Calculated properties

compound & symmetry & case & functional & remark & result \\
\hline
β-Si$_{3}$N$_{4}$(0001) precovered with 6.0 F/nm² and 6.0 NH/nm², with 0.7 N/nm² each then replaced by 3 F & - & reaction N(surface) + 3 HF(g) → 3 F(surface) + NH3(g), 1.50 nm² surface cell & r2SCAN+rVV10 & not checked against measurements; a rebuilt layer, which a real surface needn't reach & mean reaction energy between zero coverage and this coverage -2.65 eV \\
gas-phase ligand exchange Ni(CH2CHCH2)Cp + AlCl3 → NiCpCl + Al(CH2CHCH2)Cl2 & - & - & ωB97X-D3(BJ) & - & entropy change of the reaction at 298 K and 1 bar 37.0 J/(mol K); ZPE correction to ΔH$_{rxn}$ -3.8 kJ/mol \\
Ta(NH) adsorbed on the N-terminated (10$\bar{1}$1) surface of ε-TaN & - & - & rev-vdW-DF2 & this method missed its lab check & formation energy w.r.t. Ta(s) + NH$_{3}$(g) + H$_{2}$(g) -0.56 eV \\
CeCo4B4-type YRh$_{4}$B$_{4}$ & - & r2SCAN-relaxed structure & PBEsol & - & resistivity–mean free path product for transport along a, constant-λ approximation 12.1 ×10⁻¹⁶ Ω m²; resistivity–mean free path product for transport along c, constant-λ approximation 17.8 ×10⁻¹⁶ Ω m²; resistivity times electron mean free path (same λ for all states, from the directional mean of the conductivity) 13.6 ×10⁻¹⁶ Ω m² \\
B2 AuZn & Pm-3m & - & r2SCAN & not checked against measurements; the phonons aren't converged; the lattice has imaginary phonons at 295 K in one or more functionals & ρ₀ × λ, isotropic constant electron mean free path 8.29 ×10⁻¹⁶ Ω m² \\
bare Mo(110) slab & - & reaction MoO2(acac)2 → C10H13MoO6* + H* (by C-H scission; MoO2(acac)2 = bis(acetylacetonato)dioxomolybdenum) at a full inhibitor layer of butanethiol (bound by BuSH → C4H9S* + ½ H2; 5.9 per nm²), less one molecule per cell,, at a gas pressure of 10 Pa, in a 1.54 nm² simulation cell & transition-state theory on optB88-vdW//r2SCAN+rVV10 & not checked against measurements; a product has no bond to the surface, and might desorb; an unconfirmed saddle; assumes that the H is carried off; with estimated vibrations & log10 of the net rate per site in s⁻¹ at 150 °C, ignoring competing reactions -11.0; log10 of the net rate per site in s⁻¹ at 250 °C, ignoring competing reactions -9.9; log10 of the net rate per site in s⁻¹ at 350 °C, ignoring competing reactions -9.2 \\
underdense amorphous InGaZnO$_{4}$ of density 5.24 g/cm³ & - & O atom (bonded to 2 In and 1 Ga at 1.79 to 2.11 Å), defect-free, melt-quenched sample 4 & HSE06 on r2SCAN geometries & such values missed their lab check; a learned potential made the glass & ¹⁷O C_Q 5.98 MHz \\
AlCl3 adsorbed on the clean, buckled-dimer Ge(100)-p(2×2) surface & - & undissociated, 0.78 molecules/nm² & rev-vdW-DF2//r2SCAN+rVV10 & the same calculation in r2SCAN+rVV10 missed its lab check; counts from the monomer, though the vapour can be largely dimers & adsorbate binding energy E$_{b}$ (more negative = stronger binding) -1.55 eV \\
ZrO$_{2}$:Mg (Pca2₁, 3.12% cation-site substitution, 1.56% of O sites vacant for charge balance) & - & (111) epitaxial film, -2% biaxial strain, alloy modeled by one Zr$_{31}$MgO$_{63}$ SQS, polarization reversal of 32 formula units along the lowest path found without constraints & HSE06 on r2SCAN+rVV10 geometries & not checked against measurements; its saddle is one of uniform reversal & ferroelectric switching energy barrier 17.5 meV per formula unit \\
zincblende GeSi & F$\bar{4}$3m & aluminum substitutional on silicon, modeled as ordered, q = -1 defects at 1E20/cm³, no phonon scattering by electrons or holes & PBEsol (partly with r2SCAN force constants) + T-matrix and Boltzmann transport & the same calculation in r2SCAN missed its lab check on dopants that give free carriers; the change in the bonds probably reaches beyond the atoms calculated; the real, disordered material conducts heat much less well & average phonon-defect scattering rate at 0.5 THz due to force-constant changes only 0.0043 ns⁻¹; average phonon-defect scattering rate at 1 THz due to force-constant changes only 0.076 ns⁻¹; average phonon-defect scattering rate at 1.5 THz due to force-constant changes only 0.51 ns⁻¹; average phonon-defect scattering rate at 2 THz due to force-constant changes only 4.7 ns⁻¹; average phonon-defect scattering rate at 3 THz due to force-constant changes only 43 ns⁻¹; average phonon-defect scattering rate at 4 THz due to force-constant changes only 25 ns⁻¹ \\
a free-standing (111) film of 4 cation layers cut from cubic P-43m ZrO2 & - & bare, held to its symmetry & one-shot HSE06 on r2SCAN+rVV10 orbitals and geometries & not checked against measurements; keeps its phase only while its symmetry is held & specific surface energy (mean of both faces) 1.09 J m⁻²; ΔE vs. bulk monoclinic (P21/c) 508.9 meV per cation \\
rhodium & Fm$\bar{3}$m & Pb_Rh at the (111) CTB & r2SCAN & this method missed its lab check & change in fault energy per 1% of sites, estimated for a dilute random solid solution -2.6 mJ/m² \\